First-principles data

| crystal | space group | system | functional | remark | lattice thermal conductivity at 200 K [W/(m K)] | lattice thermal conductivity at 400 K [W/(m K)] | lattice thermal conductivity at 600 K [W/(m K)] |
|---|---|---|---|---|---|---|---|
| 4H-SiC | P63mc | O on C's site, 4H polytype, hexagonal (h) C site, neutral, O relaxed off the site, 1e20 defects/cm³, averaged over directions | PBEsol (partly with r2SCAN force constants) + T-matrix and Boltzmann transport | the same calculation in r2SCAN missed its lab check; from a small supercell, whose images affect the defect strongly | 250 | 119 | 82.9 |